DFT results

## Ge2Sb2Se5 in P-3m1
r²SCAN+rVV10 results
ΔEf: -0.20 eV atom⁻¹